DFT-r2SCAN gives Nb2Ru3Ge2 in R3m, #160 a maximum squared thickness-shear coupling factor of 0.4 %, a max. e31,f (clamped film) of 0.75 C m⁻² and an energy-harvesting figure of merit FOM_max of 1.1 GPa.

DFT-r2SCAN gives ZnGa2Se3S in P1, #1 a maximum squared thickness-shear coupling factor of 0.2 %, a max. e31,f (clamped film) of 0.09 C m⁻² and an energy-harvesting figure of merit FOM_max of 0.09 GPa.

r²SCAN+U and PBEsol+U predicts that Co3MnSe4 in P-43m, #215 has a maximum squared thickness-shear coupling factor of 2.4 %, a max. e31,f (clamped film) of 0.23 C m⁻² and an energy-harvesting figure of merit FOM_max of 0.56 GPa.

r²SCAN+U and HSE06 gives Al2VO(BO3)2 in R32, #155 a maximum squared thickness-shear coupling factor of 0.9 %, a max. e31,f (clamped film) of 0.24 C m⁻² and an energy-harvesting figure of merit FOM_max of 1.2 GPa.

r²SCAN+U and HSE06 gives MnFe3Te4 in Cm a maximum squared thickness-shear coupling factor of 0.6 %, a max. e31,f (clamped film) of 0.11 C m⁻² and an energy-harvesting figure of merit FOM_max of 0.16 GPa.

r²SCAN+rVV10 and r²SCAN predicts that C4H2N5O6Rb in Pc has a maximum squared thickness-shear coupling factor of 6.6 %, a max. e31,f (clamped film) of 0.22 C m⁻² and an energy-harvesting figure of merit FOM_max of 1.2 GPa.

r²SCAN+U and HSE06 gives BaNiFeF7 in Cc, #9 a maximum squared thickness-shear coupling factor of 0.6 %, a max. e31,f (clamped film) of 0.20 C m⁻² and an energy-harvesting figure of merit FOM_max of 0.5 GPa.

r²SCAN+rVV10 and r²SCAN gives AgBi2SbS6 in R3 a maximum squared thickness-shear coupling factor of 27.0 %, a max. e31,f (clamped film) of 1.71 C m⁻² and an energy-harvesting figure of merit FOM_max of 8.8 GPa.

DFT-r2SCAN gives HgBeS2 in Pmn21 a maximum squared thickness-shear coupling factor of 4.6 %, a max. e31,f (clamped film) of 0.49 C m⁻² and an energy-harvesting figure of merit FOM_max of 2.2 GPa.

PBEsol+U gives BaYCuFeO5 in P4mm, #99 a maximum squared thickness-shear coupling factor of 7.5 %, a max. e31,f (clamped film) of 0.79 C m⁻² and an energy-harvesting figure of merit FOM_max of 2.8 GPa.

DFT-r2SCAN gives CaGeSeO6 in P312 a maximum squared thickness-shear coupling factor of 0.2 %, a max. e31,f (clamped film) of 0.22 C m⁻² and an energy-harvesting figure of merit FOM_max of 0.5 GPa.

r²SCAN+rVV10 and r²SCAN gives Cu2CdSiTe2Se2 in Fmm2, #42 a maximum squared thickness-shear coupling factor of 0.6 %, a max. e31,f (clamped film) of 0.17 C m⁻² and an energy-harvesting figure of merit FOM_max of 0.26 GPa.